Compound	Space group	Functional	Average volume per atom [Å³ per atom]
tetragonal Ag$_2$MoO$_5$	No. 88	r²SCAN+U	14.1
orthorhombic Ba$_2$Si$_5$N$_8$	No. 31	r2SCAN	12.6
tetragonal ScTiCoPd$_5$	No. 123	r2SCAN	14.8
hexagonal GaSnSb	No. 186	r²SCAN+rVV10	30.6